At the LDA level, a neutral N vacancy (next to 3 Al and 2 Sc) in ScAl2N3 (space group P-6m2) (48-atom cell, from the pure elements) (remark: doubtful) shows a formation energy of 5.04 eV.